Calculated properties

According to DD-PBE0 on HSE06 geometries, a germanium dopant on a silicon site next to a carbon dopant on a silicon site in alpha-quartz silicon dioxide (space group No. 154) (charge -1, spin 1/2, about C1 symmetry, nucleus: O with 1 Si at 1.60 Å and 1 Ge at 1.81 Å, 1.81 Å from the atom with the most spin) (remark: this charge is never the stable one) has an isotropic ¹⁷O hyperfine coupling a of -56.2 MHz, an axial ¹⁷O hyperfine coupling b (A∥ = a + 2b) of -5.85 MHz, a quadrupole coupling eQVzz/h of ¹⁷O of -6.21 MHz and a net spin on the atom (in its Voronoi cell) of 0.036 electrons.

According to r²SCAN on HSE06 geometries, a vacancy of O in HfO2 (space group Pca21) (charge -1, spin 1/2, on the O site with 4 Hf at a mean 2.18 Å, about C1 symmetry, nucleus: O with 3 Hf at 2.02 to 2.17 Å, 5.5 Å from the atom with the most spin) (remark: the electron may be partly the host's own; in a test radical the isotropic part was over 25% off the all-electron value) has an isotropic ¹⁷O hyperfine coupling a of -7.83 MHz and an axial ¹⁷O hyperfine coupling b (A∥ = a + 2b) of -0.92 MHz.

At the PBEsol on HSE06 geometries level, hydrogen at an interstitial site next to a magnesium dopant on a gallium site in β-gallia (space group No. 12) (charge +1, spin 1/2, on the Ga site with 6 O at a mean 2.00 Å, about C1 symmetry, nucleus: O with 2 Ga at 1.92 to 2.11 Å and 1 Mg at 2.13 Å, with the most spin) shows an isotropic ¹⁷O hyperfine coupling a of -22.1 MHz, an axial ¹⁷O hyperfine coupling b (A∥ = a + 2b) of -78.7 MHz, a quadrupole coupling eQVzz/h of ¹⁷O of -6.51 MHz and a net spin on the atom (in its Voronoi cell) of 0.540 electrons.

At the r²SCAN on HSE06 geometries level, the aluminum self-interstitial in α-aluminium oxide (charge 0, spin 1/2, about C3 symmetry, nucleus: O with 4 Al at 1.81 to 2.02 Å, 1.81 Å from the atom with the most spin, mean of 3 alike) (remark: the state is in doubt; in a test radical the isotropic part was over 25% off the all-electron value) shows an isotropic ¹⁷O hyperfine coupling a of -81.1 MHz and an axial ¹⁷O hyperfine coupling b (A∥ = a + 2b) of -8.02 MHz.